According to rev-vdW-DF2, Ca3Ag2Sn2P4 [P-3m1, No. 164] has an atomic volume of 24 Å³ per atom.
According to HISS, Ni12AlP3 [P4/mmm, No. 123] (+0.8% biaxial strain in the (100) plane) has an atomic volume of 10 Å³ per atom.
According to r²SCAN, Rb2CuRhF6 [Fm-3m, No. 225] has an atomic volume of 14 Å³ per atom.
At the HSE level, MgCdHg2Te4 [P3m1] shows an atomic volume of 35 Å³ per atom.
At the SevenNet-l3i5 (machine-learned potential) level, ThCu2Sb2 [P-3m1] (+2.25% biaxial strain in the (0001) plane) shows an atomic volume of 25 Å³ per atom.
At the MACE-MPA-0 (machine-learned potential) level, K2BaIrO4 [I-4m2, No. 119] (+2% biaxial strain in the (001) plane) shows an atomic volume of 19 Å³ per atom.
At the MACE-MPA-0 (machine-learned potential) level, RhSn4 [P3121, No. 152] (-1% biaxial strain in the (11-20) plane) shows an atomic volume of 23 Å³ per atom.
At the GGA-PBEsol level, HgGe2SnTe4 [Cmmm, No. 65] shows an atomic volume of 27 Å³ per atom.